Computed values

[rVV10] In3AlS6 [Cm, monoclinic], at a pressure of 6 GPa: atomic volume = 20.8 A^3/atom
[PBEsol] Li2YRhO4 [P2/m, monoclinic]: atomic volume = 10.4 A^3/atom
[PBEsol] ZrTiPt2Si2 [P-4m2], -2.4% biaxial strain in the (100) plane: atomic volume = 17.2 A^3/atom
[LDA] GeSi10C [P3m1, trigonal], (0001)-plane biaxial strain: -3%: atomic volume = 17.3 A^3/atom
[PBEsol] In4Al2P3As3 [P3m1, trigonal], at a pressure of 4 GPa: atomic volume = 23.6 A^3/atom
[r2SCAN] In5Al2P4As3 [R3m], +1.6% biaxial strain in the (0001) plane: atomic volume = 25.9 A^3/atom
[GFN1-xTB (tight binding)] CGe2Si5 [P3m1]: atomic volume = 20.2 A^3/atom
[SevenNet-l3i5 (machine-learned potential)] Rb2AuCl [R-3m, rhombohedral]: atomic volume = 40.3 A^3/atom
[HSE06] NiIn2 [Fm-3m, cubic], (001)-plane biaxial strain: -1%: atomic volume = 19.2 A^3/atom
[r2SCAN] vacancy-ordered double perovskite Cs2TiBr6: atomic volume = 35.2 A^3/atom
[PBEsol] Cs2KRbAg2P2 [Pm, monoclinic]: atomic volume = 31.1 A^3/atom
[AM05] NaLa2CsTe4 [P2/m, monoclinic]: atomic volume = 39.6 A^3/atom